Computed values

HfZrO4 [Pc], Si on Hf's site next to interstitial H, polar orthorhombic phase, Hf and Zr in alternate (001) planes, charge 0, spin 1/2, about C1 symmetry, nucleus: O with 1 Si at 1.66 Å and 2 Zr at 2.10 to 2.28 Å, 1.66 Å from the atom with the most spin; HSE06 (remark: this charge is never the stable one); principal ¹⁷O hyperfine value (smallest in size): -30.4 MHz; principal ¹⁷O hyperfine value (middle in size): -30.9 MHz; principal ¹⁷O hyperfine value (largest in size): -58.0 MHz; core-polarization part of the isotropic ¹⁷O hyperfine coupling: 6.63 MHz
Al7BN8 [Cm], Er on B's site, an ordered alloy, with chemical potentials relative to the elements of 0 eV for Er and 0 eV for B; r²SCAN with HSE06 band edges + a polaron self-interaction correction (remark: not converged with the cell's size; the guest's 4f shell is frozen; not checked against measurements); formation energy with Fermi level at valence band top (charge +1): -2.38 eV
clean β2(2×4) reconstruction of InAs(001), reaction PH2C(CH3)3(g) → PHC(CH3)3* + H* (dissociative adsorption; PHC(CH3)3 goes to the In atom and H to the As atom) at a threefold atom at the trench's edge and the dimer atom that it bears (bare In and bare As), in-plane supercell area 2.96 nm²; r²SCAN+rVV10; zero-point correction to the activation barrier (from the adsorbed state): -0.12 eV; zero-point correction to the transition-state energy (relative to the separated reactants): -0.10 eV; zero-point correction to the adsorption energy before reaction: 0.02 eV; zero-point correction to the reaction energy (from the separated reactants to the product): -0.02 eV
ZrO2:S in the polar Pca21 orthorhombic phase, 6.25% anion-site substitution, uniform P → −P switching, O through the cation planes via Pbcm, unstressed Zr32O60S4 cell; PBEsol (remark: not checked against measurements); switching barrier: 67.8 meV per formula unit; energy of the reversed state relative to the start, with the dopants left in place: -0.2 meV per formula unit; spontaneous polarization (half the charge switched along c): 52.1 μC/cm²